Formula & Space group & Theory & Remark & Mixing energy relative to Li$_{8}$HfO$_{6}$ and Na$_{8}$HfO$_{6}$ in the R$\bar{3}$ structure [meV atom⁻¹] \\
\hline
Na$_{5}$Li$_{3}$HfO$_{6}$ & R3, rhombohedral & PBE & doubtful: the cell and its end members may not have kept one structure & 3.049 \\